compound	space group	system	theory	remark	result
Zr3CN	R-3	-0.8% uniaxial deformation along [0001]	r²SCAN	-	density of states N(E) averaged over approximately E_F ± 0.2 eV 0.703 states/eV per atom; total energy per atom referenced to zero strain 0.899 meV/atom; σ_uniaxial (tensile > 0) -2.391 GPa
AgIn	Imma	-	GGA-PBE	-	density of states N(E) averaged over approximately E_F ± 0.2 eV 0.316 states/eV per atom; average band velocity magnitude at E_F 10.68 10⁵ m/s
Al4Te3	R-3m	-	PBE+D3(BJ)	-	density of states N(E) averaged over approximately E_F ± 0.2 eV 0.369 states/eV per atom
Ag3In3SnSb	Pmm2	-1.2% uniaxial deformation along [010]	GGA-PBEsol	-	density of states N(E) averaged over approximately E_F ± 0.2 eV 0.366 states/eV per atom; σ_uniaxial (tensile > 0) -0.859 GPa
Ni2AlAs	Pmc2_1	biaxially strained by +2% in the (100) plane	GGA-PBE	-	density of states N(E) averaged over approximately E_F ± 0.2 eV 0.370 states/eV per atom
Sr2RhO2S2	Imm2	+3% biaxial strain in the (001) plane, other dimensions held	GGA-PBE	-	density of states N(E) averaged over approximately E_F ± 0.2 eV 0.551 states/eV per atom; spin polarisation near the Fermi level -58.32 %; largest local spin magnetic moment μ_spin 0.453 Bohr magnetons; total energy per atom referenced to zero strain 18.01 meV/atom; average in-plane normal stress (+ tensile, − compressive) 4.769 GPa
Sn2GeC	Pmm2	-	TPSS	-	density of states N(E) averaged over approximately E_F ± 0.2 eV 0.299 states/eV per atom; average band velocity magnitude at E_F 7.447 10⁵ m/s
WTiSSe3	P3m1	-	GFN1-xTB (tight binding)	-	density of states N(E) averaged over approximately E_F ± 0.2 eV 0.263 states/eV per atom; arithmetic mean of the Voigt and Reuss shear moduli 16.50 GPa; polycrystalline Young's modulus (Hill) 44.83 GPa; second-order elastic constant C11 132.4 GPa; second-order elastic constant C12 34.67 GPa; second-order elastic constant C13 20.04 GPa
ordered Si0.5Ge0.5	P6_3/mmc	-	GGA-PBEsol	-	density of states N(E) averaged over approximately E_F ± 0.2 eV 0.373 states/eV per atom; average band velocity magnitude at E_F 11.10 10⁵ m/s
HfTa2Si6	C222	biaxially strained by +2.4% in the (010) plane	WC	-	density of states N(E) averaged over approximately E_F ± 0.2 eV 0.232 states/eV per atom
Fe7Ni	P-6m2	-	r2SCAN+rVV10	-	density of states N(E) averaged over approximately E_F ± 0.2 eV 0.971 states/eV per atom; spin polarisation near the Fermi level -73.78 %; largest local spin magnetic moment μ_spin 2.622 Bohr magnetons
MnCo3PbGa3	R3	biaxially strained by +1% in the (0001) plane	GGA-PBEsol	doubtful	density of states N(E) averaged over approximately E_F ± 0.2 eV 0.443 states/eV per atom; spin polarisation near the Fermi level -20.63 %